We ran r2SCAN meta-GGA on Ho3SbO3 [C2/m] (remark: 4f moments left out) and found that its magnetic moment is 0.0 μ_B/atom. We ran r2SCAN+rVV10 on K2TeI4 [P4/mmm] and found that its magnetic moment is 0.0 μ_B/atom. We ran DFT (PBEsol) on Cd8Si25C25 [P3m1] and found that its magnetic moment is 0.0 μ_B/atom. When Mg6V4O13(AsO4)2 [C2/m] is calculated with r2SCAN meta-GGA, the magnetic moment is 0.0 μ_B/atom. We ran DFT (PBEsol) on Li2HgBr4 [Pc] and found that its magnetic moment is 0.0 μ_B/atom. When PrPdP [P63/mmc] is calculated with r2SCAN meta-GGA (remark: 4f moments left out), the magnetic moment is 0.0 μ_B/atom. We ran HSE06 hybrid DFT on AgCdI3 [Cc] and found that its magnetic moment is 0.0 μ_B/atom. We ran r2SCAN+rVV10 on Y2Ni2In [Cmmm] and found that its magnetic moment is 0.0 μ_B/atom. When UO3 [Cmcm] is calculated with r2SCAN+rVV10, the magnetic moment is 0.0 μ_B/atom. We ran r2SCAN meta-GGA on Ga2SiO5 [Pnnm] and found that its magnetic moment is 0.0 μ_B/atom. We ran r2SCAN+D4 on BiTeO3F [P21] and found that its magnetic moment is 0.0 μ_B/atom. We ran r2SCAN meta-GGA on Ni3InGaS2 [R-3m] and found that its magnetic moment is 0.0 μ_B/atom. When Bi2MgO3(TeO3) [R3] is calculated with r2SCAN meta-GGA, the magnetic moment is 0.0 μ_B/atom. We ran r2SCAN meta-GGA on HgZn3Ge2S8 [C2] and found that its magnetic moment is 0.0 μ_B/atom. When NaBiO3 [Pm-3m] is calculated with r2SCAN meta-GGA, the magnetic moment is 0.0 μ_B/atom. When CsIn3GaAs2 [Imm2] is calculated with r2SCAN meta-GGA, the magnetic moment is 0.0 μ_B/atom. We ran HSE06 hybrid DFT on Ba3WO6 [P21/c] and found that its magnetic moment is 0.0 μ_B/atom. When HfSiTe4 [P21/m] is calculated with r2SCAN+rVV10, the magnetic moment is 0.0 μ_B/atom. We ran r2SCAN meta-GGA on TeO2 [I212121] and found that its magnetic moment is 0.0 μ_B/atom. We ran r2SCAN+rVV10 on Li4(CN2)S [P4/mmm] and found that its magnetic moment is 0.0 μ_B/atom. When BaMn2Bi2 [P-3m1] is calculated with r2SCAN meta-GGA, the magnetic moment is 0.0 μ_B/atom. When Li5S2Br [P3m1] is calculated with r2SCAN meta-GGA, the magnetic moment is 0.0 μ_B/atom. We ran r2SCAN+rVV10 on TeSe2 [P-3m1] and found that its magnetic moment is 0.0 μ_B/atom. We ran r2SCAN meta-GGA on ZrVGe [I4/mmm] and found that its magnetic moment is 0.0 μ_B/atom.